DFT results

ordered Ge₀.₅Si₀.₅O₂ (#65), (100) slab, t_film = 6.1 Å; PBE; surface energy: 0.72 J/m²
BeNi₃Al₂ (#65), (010) slab, t_film = 18.0 Å; PW91; work function: 4.50 eV
Bi₂Sb₄Se₃Te₆, Sn_Sb defect (site 1 of 2) in a sheet, 25% Sn substitution; AM05; work function: 4.87 eV
Fe₂CoNi (#123), (110) slab, t_film = 8.1 Å; WC; work function: 4.67 eV